Computed values

Q: What does HISS give for the F-decorated V_O near the interface between the (001) face of monoclinic HfO2 and amorphous SiO2 (z = 5.9 Å into m-HfO2, with z = 0 at interface 1) (remark: one site in one model; shallow levels aren't counted)?
A: The stable charge with the Fermi level at the VBM of monoclinic HfO2 is 1 e and the stable charge with the Fermi level at the CBM of monoclinic HfO2 is -1 e.